DFT results

1. single-layer bismuth telluride supported on aluminum(110): r2SCAN+rVV10 with HSE06 band edges (remark: this method failed a lab check: a barrier's change between two contacts, against spectra) n-type barrier height -0.962 eV, p-type barrier height 1.40 eV
2. fcc silver(100) on tetragonal PZT 50/50 (110) [perovskite (100)]: r2SCAN+rVV10 with HSE06 band edges (remark: this method failed a lab check: a barrier's change between two metals on one substrate) n-type barrier height 0.43 eV, p-type barrier height 2.68 eV
3. trigonal hafnium ditelluride (0001) on cubic lead sulfide (110): r2SCAN+rVV10 with HSE06 band edges (remark: this method failed a lab check: a barrier's change between two metals on one substrate) n-type barrier height 0.29 eV, p-type barrier height 0.01 eV
4. orthorhombic Ti₃B₄(001) on cubic hafnium oxide (111): r2SCAN+rVV10 with HSE06 band edges (remark: this method failed a lab check: a barrier's change between two metals on one substrate) n-type barrier height 0.96 eV
5. Pm-3n W(111) on R3m Sb2TeSe2(0001): r2SCAN+rVV10 with HSE06 band edges (remark: this method failed a lab check: a barrier's change between two metals on one substrate) n-type barrier height 0.08 eV, p-type barrier height 0.25 eV
6. interface between a-Tm₂O₃ and gallium nitride: r2SCAN with hybrid band edges (remark: a learned potential made the glass; this method failed a lab check: barrier for electrons; 4f levels left out) conduction-band offset (insulator minus the semiconductor) 1.14 eV
7. niobium(110)/orthorhombic perovskite-type lanthanum scandate (010) stack: r2SCAN+rVV10 with HSE06 band edges n-type barrier height 2.10 eV
8. copper(111)/lithium niobate-type lithium tantalate (11−20) stack: r2SCAN+rVV10 with HSE06 band edges n-type barrier height 1.20 eV
9. cubic niobium-tin(111) on hexagonal CaAgAs(10-10): r2SCAN+rVV10 with HSE06 band edges (remark: this method failed a lab check: a barrier's change between two metals on one substrate) n-type barrier height -0.04 eV, p-type barrier height 0.10 eV
10. strontium(111)/orthorhombic perovskite-type lanthanum indate (010) stack: r2SCAN+rVV10 with HSE06 band edges (remark: the interface didn't stay intact) n-type barrier height 0.74 eV
11. interface between a-Ti₀.₉Zr₀.₁O₂ and gallium nitride: r2SCAN with hybrid band edges (remark: a learned potential made the glass; this method failed a lab check: barrier for electrons) conduction-band offset (insulator minus the semiconductor) 0.603 eV
12. cubic scandium trialuminide (100) on orthorhombic bismuth indate (110): r2SCAN+rVV10 with HSE06 band edges (remark: this method failed a lab check: a barrier's change between two metals on one substrate) n-type barrier height 0.96 eV
13. interface between a-Al₀.₇Ta₀.₃O₁.₈ and single-layer molybdenum ditelluride: r2SCAN with hybrid band edges (remark: a learned potential made the glass; this method failed its lab check) conduction-band offset (insulator minus the semiconductor) 1.473 eV
14. nickel(111)/silica(111) (α-cristobalite type) stack: r2SCAN+rVV10 with HSE06 band edges n-type barrier height 2.71 eV [experiment: Ni on SiO2 (amorphous): Schottky barrier for electrons 3.6 eV (film, metal-SiO2-Si(100) tunnel diodes, oxide 2-4 nm, mean value, C-V curves)]
15. cubic cobalt monosilicide (110) on orthorhombic iron diselenide (101): r2SCAN+rVV10 with HSE06 band edges (remark: this method failed a lab check: a barrier's change between two metals on one substrate) n-type barrier height 0.67 eV, p-type barrier height 0.89 eV